Within DFT-PBEsol, MnIrCoGe in F-43m is found to have an elastic constant C44 of 110.6 GPa, a largest spin moment on one atom of 3.292 μB and a Poisson's ratio (Hill average) of 0.356.

Within PET-OMat-S (machine-learned potential), InGaWO6 in P-421m is found to have an elastic constant C44 of 74.97 GPa, a Poisson's ratio (Hill average) of 0.298, a longitudinal speed of sound in a polycrystal of 6.309 km/s, a transverse speed of sound in a polycrystal of 3.381 km/s and an elastic Debye temperature of 493.0 K.

Within PET-MAD-S 1.6 (machine-learned potential), AuAg2SiSe4 in I-42m is found to have an elastic constant C44 of 15.60 GPa, a Poisson's ratio (Hill average) of 0.401, a longitudinal speed of sound in a polycrystal of 3.298 km/s, a transverse speed of sound in a polycrystal of 1.339 km/s and an elastic Debye temperature of 154.7 K.

Within PET-OMat-S (machine-learned potential), Rh3InGaS2 in R-3m is found to have an elastic constant C44 of 45.71 GPa, a highest zone-centre vibration of the computed cell of 437.9 cm⁻¹, a Poisson's ratio (Hill average) of 0.274, a longitudinal speed of sound in a polycrystal of 4.970 km/s, a transverse speed of sound in a polycrystal of 2.773 km/s and an elastic Debye temperature of 355.9 K.

Within MACE-MPA-0 (machine-learned potential), Zr3RhCu2Al3 in P-62m is found to have an elastic constant C44 of 73.12 GPa and a Poisson's ratio (Hill average) of 0.297.

Within PET-OMat-S (machine-learned potential), La2Sc2Sb2P in I4/mmm is found to have an elastic constant C44 of 16.60 GPa, a Poisson's ratio (Hill average) of 0.279, a longitudinal speed of sound in a polycrystal of 4.336 km/s, a transverse speed of sound in a polycrystal of 2.401 km/s and an elastic Debye temperature of 262.6 K.

Within PET-OMat-S (machine-learned potential), Ta3W2Mo in P3m1 is found to have an elastic constant C44 of 70.02 GPa, a Poisson's ratio (Hill average) of 0.372, a longitudinal speed of sound in a polycrystal of 4.414 km/s, a transverse speed of sound in a polycrystal of 1.995 km/s and an elastic Debye temperature of 260.5 K.

LiBrF4 in I-4 was studied in SevenNet-l3i5 (machine-learned potential), where its elastic constant C44 equals 1.78 GPa and its Poisson's ratio (Hill average) equals 0.162.

SrIr2In2 in I4/mmm was studied in SevenNet-l3i5 (machine-learned potential), where its elastic constant C44 equals 16.02 GPa, its Poisson's ratio (Hill average) equals 0.414, its longitudinal speed of sound in a polycrystal equals 3.291 km/s, its transverse speed of sound in a polycrystal equals 1.260 km/s and its elastic Debye temperature equals 148.9 K.

Within DFT-PBEsol, HgZn2S2Se in R3m is found to have an elastic constant C44 of 20.17 GPa, a Poisson's ratio (Hill average) of 0.338, a longitudinal speed of sound in a polycrystal of 4.023 km/s, a transverse speed of sound in a polycrystal of 1.992 km/s and an elastic Debye temperature of 237.3 K.

SrZn2InGa in I4mm was studied in PET-OMat-S (machine-learned potential), where its elastic constant C44 equals 16.37 GPa, its Poisson's ratio (Hill average) equals 0.315, its longitudinal speed of sound in a polycrystal equals 3.499 km/s, its transverse speed of sound in a polycrystal equals 1.820 km/s and its elastic Debye temperature equals 213.3 K.

Within EAM (force field), CoPtPdNi in I-4m2 is found to have an elastic constant C44 of 93.77 GPa, a Poisson's ratio (Hill average) of 0.370, a longitudinal speed of sound in a polycrystal of 4.640 km/s, a transverse speed of sound in a polycrystal of 2.110 km/s and an elastic Debye temperature of 302.2 K.

Ag4CoIr3Te8 in R-3m was studied in DFT-PBEsol, where its elastic constant C44 equals 5.42 GPa, its highest zone-centre vibration of the computed cell equals 254.4 cm⁻¹ and its Poisson's ratio (Hill average) equals 0.391.

Within PET-OMat-S (machine-learned potential), AgCu in R-3m is found to have an elastic constant C44 of 22.84 GPa and a Poisson's ratio (Hill average) of 0.378.

TaNb2VN4 in P3m1 was studied in MACE-MPA-0 (machine-learned potential), where its elastic constant C44 equals 76.20 GPa, its Poisson's ratio (Hill average) equals 0.325, its longitudinal speed of sound in a polycrystal equals 7.286 km/s, its transverse speed of sound in a polycrystal equals 3.711 km/s and its elastic Debye temperature equals 566.5 K.

Within PET-OMat-S (machine-learned potential), Rh3NiZn4 in P4/mmm is found to have an elastic constant C44 of 96.54 GPa and a Poisson's ratio (Hill average) of 0.314.

Zr2RuGe2 in P4/mbm was studied in PET-MAD-S 1.6 (machine-learned potential), where its elastic constant C44 equals 85.07 GPa, its Poisson's ratio (Hill average) equals 0.340, its longitudinal speed of sound in a polycrystal equals 5.265 km/s, its transverse speed of sound in a polycrystal equals 2.590 km/s and its elastic Debye temperature equals 333.7 K.

Within PET-OMat-S (machine-learned potential), TiTe4 in P4/mcc is found to have an elastic constant C44 of 14.86 GPa, a Poisson's ratio (Hill average) of 0.220, a longitudinal speed of sound in a polycrystal of 3.020 km/s, a transverse speed of sound in a polycrystal of 1.809 km/s and an elastic Debye temperature of 192.8 K.

Within DFT-PBEsol, Mn3Co3Si2 in R3m is found to have an elastic constant C44 of 99.32 GPa, a Poisson's ratio (Hill average) of 0.295, a longitudinal speed of sound in a polycrystal of 7.143 km/s, a transverse speed of sound in a polycrystal of 3.854 km/s and an elastic Debye temperature of 580.9 K.

NaLiTiTeO6 in R3 was studied in MACE-MPA-0 (machine-learned potential), where its elastic constant C44 equals 15.02 GPa, its highest zone-centre vibration of the computed cell equals 659.4 cm⁻¹, its energy of mixing from Na2TiTeO6 and Li2TiTeO6 in the R3 structure equals 1.490 meV/atom, its Poisson's ratio (Hill average) equals 0.233, its longitudinal speed of sound in a polycrystal equals 4.778 km/s and its transverse speed of sound in a polycrystal equals 2.819 km/s.

Within MACE-MPA-0 (machine-learned potential), Nb4B2SnAs in P-6m2 is found to have an elastic constant C44 of 134.4 GPa, a Poisson's ratio (Hill average) of 0.270, a longitudinal speed of sound in a polycrystal of 6.494 km/s, a transverse speed of sound in a polycrystal of 3.644 km/s and an elastic Debye temperature of 483.4 K.

ZrCuGe in I4/mmm was studied in PET-OMAD-S (machine-learned potential), where its elastic constant C44 equals 70.82 GPa and its Poisson's ratio (Hill average) equals 0.256.

PdNi7 in R-3m was studied in EAM (force field), where its elastic constant C44 equals 61.01 GPa and its Poisson's ratio (Hill average) equals 0.315.

Within MACE-MPA-0 (machine-learned potential), MnPt2Al4 in R-3m is found to have an elastic constant C44 of 59.67 GPa, a Poisson's ratio (Hill average) of 0.292, a longitudinal speed of sound in a polycrystal of 5.152 km/s, a transverse speed of sound in a polycrystal of 2.793 km/s and an elastic Debye temperature of 373.1 K.

Within PET-OMat-S (machine-learned potential), CrPd2Au in P4/mmm is found to have an elastic constant C44 of 90.88 GPa, a Poisson's ratio (Hill average) of 0.272, a longitudinal speed of sound in a polycrystal of 4.112 km/s, a transverse speed of sound in a polycrystal of 2.300 km/s and an elastic Debye temperature of 305.2 K.

CoCu5Al in I4mm was studied in EAM (force field), where its elastic constant C44 equals 53.09 GPa, its Poisson's ratio (Hill average) equals 0.349, its longitudinal speed of sound in a polycrystal equals 4.428 km/s, its transverse speed of sound in a polycrystal equals 2.134 km/s and its elastic Debye temperature equals 308.1 K.

Ca6AuSb2 in P-62m was studied in PET-OMat-S (machine-learned potential), where its elastic constant C44 equals 23.95 GPa, its Poisson's ratio (Hill average) equals 0.251, its longitudinal speed of sound in a polycrystal equals 3.975 km/s, its transverse speed of sound in a polycrystal equals 2.292 km/s and its elastic Debye temperature equals 241.5 K.

Ca3Lu4O9 in R3 was studied in SevenNet-l3i5 (machine-learned potential), where its elastic constant C44 equals 34.79 GPa and its Poisson's ratio (Hill average) equals 0.314.

Au2Zn2In in P4/mbm was studied in PET-OMat-S (machine-learned potential), where its elastic constant C44 equals 22.82 GPa, its Poisson's ratio (Hill average) equals 0.404, its longitudinal speed of sound in a polycrystal equals 3.007 km/s, its transverse speed of sound in a polycrystal equals 1.209 km/s and its elastic Debye temperature equals 153.8 K.

Within DFT-PBEsol, W3Te4 in R-3 is found to have an elastic constant C44 of 33.74 GPa, a Poisson's ratio (Hill average) of 0.311, a longitudinal speed of sound in a polycrystal of 2.619 km/s, a transverse speed of sound in a polycrystal of 1.372 km/s and an elastic Debye temperature of 156.4 K.

CsRbH2Cl4 in I422 was studied in vdW-DF-cx, where its elastic constant C44 equals 3.14 GPa, its Poisson's ratio (Hill average) equals 0.345, its longitudinal speed of sound in a polycrystal equals 2.795 km/s, its transverse speed of sound in a polycrystal equals 1.361 km/s and its elastic Debye temperature equals 150.5 K.

Within PET-MAD-S 1.6 (machine-learned potential), MoIr8 in I4/mmm is found to have an elastic constant C44 of 217.0 GPa, a Poisson's ratio (Hill average) of 0.218, a longitudinal speed of sound in a polycrystal of 5.005 km/s, a transverse speed of sound in a polycrystal of 3.005 km/s and an elastic Debye temperature of 406.8 K.